First-principles data

## trigonal SrOsRuO₆ (strontium osmium ruthenium oxide) (P312)
r2SCAN results
E_f: -1.6 eV per atom

## trigonal Tl₂SnSTe₂ (P3m1)
HSE06 results
E_f: -0.2 eV per atom

## TaTi3C2Si2 (Pmm2)
SOGGA results
E_f: -0.3 eV per atom

## monoclinic HfTiVSi₆ (hafnium titanium vanadium silicide) (Cm)
HSE06 results
E_f: -0.3 eV per atom

## tetragonal LiBa₂CuO₄ (lithium barium copper oxide) (P4/mmm)
r2SCAN results
E_f: -2.0 eV per atom

## orthorhombic SrCaZnBi₂ intermetallic (Cmc2₁)
r2SCAN+D3(BJ)-ATM results
E_f: -0.9 eV per atom

## trigonal HfTi₃Sn₂C₆ (hafnium titanium tin carbide) (P3m1)
PBEsol results
E_f: 0.2 eV per atom

## cubic VMg₃Se₄ (vanadium magnesium selenide) (P4̄3m)
r2SCAN results
E_f: -1.1 eV per atom

## cubic VW₃ intermetallic (Fm3̄m)
HSE06 results
remark: doubtful: it includes the strain energy of another functional's geometry
E_f: -0.1 eV per atom

## monoclinic Ca₂Au₃Ga intermetallic (Cm)
BEEF-vdW results
E_f: -0.7 eV per atom

## LiCu3SSe (P3m1)
r2SCAN results
E_f: -0.4 eV per atom

## monoclinic CdZn₃Se₂STe (Cm)
LDA results
remark: doubtful: it includes the strain energy of another functional's geometry
E_f: -0.6 eV per atom

## tetragonal ScTa₂Al₄ intermetallic (I4/mmm)
r2SCAN+SOC results
E_f: -0.4 eV per atom

## tetragonal Sc₄Nb₄SnGe₃ (scandium niobium tin germanide) (I4mm)
PBEsol results
E_f: -0.6 eV per atom

## rhombohedral LiSbSe₂ (R3̄m)
PBEsol results
E_f: -0.6 eV per atom

## orthorhombic La₂LuZr₃Ga₄ intermetallic (C222)
PET-OMAD-S (machine-learned potential) results
E_f: -0.4 eV per atom